Calculated properties

| crystal | system | theory | remark | shortest O-Ga bond distance [Å] | d_max(O–Ga) [Å] | r(O_surf–Ga_ads) [Å] |
|---|---|---|---|---|---|---|
| hydroxylated β-Ga2O3(010), with 5.8 terminal OH and 5.8 bridging OH per nm² | surface O atom (bonded to 2 Ga, and to Ga of the adsorbate; 1.8 Å below the adsorbate-free surface's top heavy atom) beside the adsorbed product of the step O-GaEt2* + H2O → O-GaEt(OH)* + C2H6 (earlier: GaEt3 binds at O-H and loses Et as C2H6), coverage 0.73 per nm² | r2SCAN+rVV10 | the product may have lower forms | 1.85 | 1.93 | 1.85 |